Computed values

tetragonal CaPt4Zn8 in No. 139
functional: r²SCAN
mean atoms-in-molecules (AIM) charge on Ca: 1.43 e
mean atoms-in-molecules (AIM) charge on Pt: -1.03 e
mean atoms-in-molecules (AIM) charge on Zn: 0.33 e

monoclinic SrCuScS3 in No. 11
functional: r²SCAN
mean atoms-in-molecules (AIM) charge on Sr: 1.54 e
mean atoms-in-molecules (AIM) charge on Cu: 0.41 e
mean atoms-in-molecules (AIM) charge on Sc: 1.87 e
mean atoms-in-molecules (AIM) charge on S: -1.27 e

monoclinic NaTl3Np2Te6 in No. 12
functional: r2SCAN+rVV10
mean atoms-in-molecules (AIM) charge on Na: 0.85 e
mean atoms-in-molecules (AIM) charge on Tl: 0.48 e
mean atoms-in-molecules (AIM) charge on Np: 1.68 e
mean atoms-in-molecules (AIM) charge on Te: -0.94 e

tetragonal BaCa2LaRu in No. 123
functional: r²SCAN
mean atoms-in-molecules (AIM) charge on Ba: 0.58 e
mean atoms-in-molecules (AIM) charge on Ca: 1.00 e
mean atoms-in-molecules (AIM) charge on La: 0.59 e
mean atoms-in-molecules (AIM) charge on Ru: -3.05 e

tetragonal Mg4Au5Al in No. 123
functional: r²SCAN
mean atoms-in-molecules (AIM) charge on Mg: 1.62 e
mean atoms-in-molecules (AIM) charge on Au: -1.66 e
mean atoms-in-molecules (AIM) charge on Al: 1.82 e

trigonal KLiCdSe2 in No. 156
functional: r2SCAN+rVV10
mean atoms-in-molecules (AIM) charge on K: 0.80 e
mean atoms-in-molecules (AIM) charge on Li: 0.88 e
mean atoms-in-molecules (AIM) charge on Cd: 0.73 e
mean atoms-in-molecules (AIM) charge on Se: -1.21 e

hexagonal BaRh3In2 in No. 191
functional: r²SCAN
mean atoms-in-molecules (AIM) charge on Ba: 1.25 e
mean atoms-in-molecules (AIM) charge on Rh: -0.69 e
mean atoms-in-molecules (AIM) charge on In: 0.41 e

cubic Sr2HfSnO6 in No. 225
functional: r²SCAN
mean atoms-in-molecules (AIM) charge on Sr: 1.65 e
mean atoms-in-molecules (AIM) charge on Hf: 2.69 e
mean atoms-in-molecules (AIM) charge on Sn: 2.61 e
mean atoms-in-molecules (AIM) charge on O: -1.43 e

CdO in P63mc
functional: r²SCAN
mean atoms-in-molecules (AIM) charge on Cd: 1.20 e
mean atoms-in-molecules (AIM) charge on O: -1.20 e

monoclinic AgSnO(PO4) in No. 15
functional: r²SCAN
mean atoms-in-molecules (AIM) charge on Ag: 0.73 e
mean atoms-in-molecules (AIM) charge on Sn: 2.69 e
mean atoms-in-molecules (AIM) charge on P: 3.88 e
mean atoms-in-molecules (AIM) charge on O: -1.46 e

monoclinic Y6GeAs2S3 in No. 12
functional: r²SCAN
mean atoms-in-molecules (AIM) charge on Y: 1.79 e
mean atoms-in-molecules (AIM) charge on Ge: -2.10 e
mean atoms-in-molecules (AIM) charge on As: -1.92 e
mean atoms-in-molecules (AIM) charge on S: -1.59 e

monoclinic C13H13N3O in No. 7
functional: r2SCAN+rVV10
mean atoms-in-molecules (AIM) charge on C: 0.29 e
mean atoms-in-molecules (AIM) charge on H: 0.12 e
mean atoms-in-molecules (AIM) charge on O: -1.26 e
mean atoms-in-molecules (AIM) charge on N: -1.34 e

tetragonal CaFeGe in No. 129
functional: r²SCAN
mean atoms-in-molecules (AIM) charge on Ca: 1.34 e
mean atoms-in-molecules (AIM) charge on Fe: 0.13 e
mean atoms-in-molecules (AIM) charge on Ge: -1.48 e

tetragonal HfCo2Pd in No. 123
functional: r²SCAN
mean atoms-in-molecules (AIM) charge on Hf: 1.62 e
mean atoms-in-molecules (AIM) charge on Co: -0.31 e
mean atoms-in-molecules (AIM) charge on Pd: -1.00 e

Y3MnFe8 in R3m
functional: r²SCAN
mean atoms-in-molecules (AIM) charge on Y: 1.42 e
mean atoms-in-molecules (AIM) charge on Mn: 0.22 e
mean atoms-in-molecules (AIM) charge on Fe: -0.56 e

orthorhombic TiV6W5 in No. 71
functional: r²SCAN
mean atoms-in-molecules (AIM) charge on Ti: 1.10 e
mean atoms-in-molecules (AIM) charge on V: 0.62 e
mean atoms-in-molecules (AIM) charge on W: -0.97 e

orthorhombic Pd2MnSi in No. 63
functional: r²SCAN
mean atoms-in-molecules (AIM) charge on Pd: -0.73 e
mean atoms-in-molecules (AIM) charge on Mn: 0.90 e
mean atoms-in-molecules (AIM) charge on Si: 0.56 e

tetragonal Co5Pt4 in No. 139
functional: r²SCAN
mean atoms-in-molecules (AIM) charge on Co: 0.44 e
mean atoms-in-molecules (AIM) charge on Pt: -0.55 e

YPt2ZnGa2 in P-3m1
functional: r²SCAN
mean atoms-in-molecules (AIM) charge on Y: 1.85 e
mean atoms-in-molecules (AIM) charge on Pt: -1.50 e
mean atoms-in-molecules (AIM) charge on Zn: 0.44 e
mean atoms-in-molecules (AIM) charge on Ga: 0.36 e

tetragonal strontium stannate in No. 140
functional: r²SCAN
mean atoms-in-molecules (AIM) charge on Sr: 1.63 e
mean atoms-in-molecules (AIM) charge on Sn: 2.60 e
mean atoms-in-molecules (AIM) charge on O: -1.41 e

NiAs-type NiTe in P63/mmc
functional: r²SCAN
mean atoms-in-molecules (AIM) charge on Ni: 0.13 e
mean atoms-in-molecules (AIM) charge on Te: -0.13 e

rhombohedral HfNbCN in No. 160
functional: r²SCAN
mean atoms-in-molecules (AIM) charge on Hf: 2.09 e
mean atoms-in-molecules (AIM) charge on Nb: 1.82 e
mean atoms-in-molecules (AIM) charge on C: -2.06 e
mean atoms-in-molecules (AIM) charge on N: -1.85 e

tetragonal Bi2ZnO4 in No. 135
functional: r²SCAN
mean atoms-in-molecules (AIM) charge on Bi: 1.78 e
mean atoms-in-molecules (AIM) charge on Zn: 1.38 e
mean atoms-in-molecules (AIM) charge on O: -1.23 e

Sr2RhIrGa4 in Amm2
functional: r²SCAN
mean atoms-in-molecules (AIM) charge on Sr: 1.37 e
mean atoms-in-molecules (AIM) charge on Rh: -1.22 e
mean atoms-in-molecules (AIM) charge on Ir: -1.56 e
mean atoms-in-molecules (AIM) charge on Ga: 0.01 e